Computed values

crystal & symmetry & system & theory & remark & result \\
\hline
Nb₂MoS₆ & R3̄ & - & rVV10 & - & near-Fermi-level density of states (DOS, window half-width ≈ 0.2 eV) 0.578 states/eV per atom \\
L12 Pt3Ag & Pm-3m & - & GGA-PBEsol & - & near-Fermi-level density of states (DOS, window half-width ≈ 0.2 eV) 0.875 states/eV per atom; unscreened plasma energy averaged over polarisation directions 6.582 eV; direction-averaged resistivity scaling figure of merit (ρ0λ) 6.805 10⁻¹⁶ Ω m² \\
FeMn₂Ti₃ & P4/mmm & - & LDA (VWN) & - & near-Fermi-level density of states (DOS, window half-width ≈ 0.2 eV) 0.897 states/eV per atom; maximum local spin moment 0.000 μB \\
TaNb2Si6 & C222 & - & GGA-PBEsol & - & near-Fermi-level density of states (DOS, window half-width ≈ 0.2 eV) 0.381 states/eV per atom; shear modulus (VRH average) 150.6 GPa; Young's modulus (Voigt–Reuss–Hill average) 357.8 GPa; VRH Poisson's ratio 0.188; polycrystalline longitudinal elastic wave velocity vl 7.546 km s⁻¹; polycrystalline transverse sound velocity 4.679 km s⁻¹ \\
Sn₃SiGe₄ & Cm & - & r2SCAN meta-GGA & - & near-Fermi-level density of states (DOS, window half-width ≈ 0.2 eV) 0.067 states/eV per atom \\
GaAlLu₆N₂ & Fm3̄m & - & rMS-RPBEl & doubtful: the cell isn't fully relaxed & near-Fermi-level density of states (DOS, window half-width ≈ 0.2 eV) 0.381 states/eV per atom \\
Sn₄Cu₂Ni & C2/m & ε_[001] = -1%, uniaxial & GGA-PBEsol & - & near-Fermi-level density of states (DOS, window half-width ≈ 0.2 eV) 0.346 states/eV per atom; strain-induced change in total energy 0.560 meV atom⁻¹; uniaxial tensile stress (negative in compression) -1.096 GPa \\
NiAuIn & Imma & +1% uniaxial strain along [010] & r2SCAN meta-GGA & - & near-Fermi-level density of states (DOS, window half-width ≈ 0.2 eV) 0.431 states/eV per atom; strain-induced change in total energy 0.398 meV atom⁻¹; uniaxial tensile stress (negative in compression) 0.765 GPa \\
GaPtMo₆ & Pm3̄ & - & HISS+SOC & doubtful & near-Fermi-level density of states (DOS, window half-width ≈ 0.2 eV) 0.453 states/eV per atom \\
Sn₂AuAg₂ & P3m1 & fixed Pd₂AuSn₂ cell & r2SCAN+SOC & - & near-Fermi-level density of states (DOS, window half-width ≈ 0.2 eV) 0.309 states/eV per atom \\
Zn₂BaGeSi & I4mm & - & vdW-DF3-opt2 & - & near-Fermi-level density of states (DOS, window half-width ≈ 0.2 eV) 0.210 states/eV per atom \\
RuSi & Pnma & - & HSE06 hybrid DFT & - & near-Fermi-level density of states (DOS, window half-width ≈ 0.2 eV) 0.398 states/eV per atom \\